Calculated properties

LDA run on Mg5Pb(10-10) surface (P-62m), 19.3 Å thick film finished: work function = 3.59 eV